Computed values

Within hybrid DFT (HSE06), a (110)-oriented film of Ni₂CuSb (thickness of about 10 Å, with substitution of the outermost Cu by Zn) is found to have a DOS within ~0.2 eV of E_F of 0.361 states/eV per atom.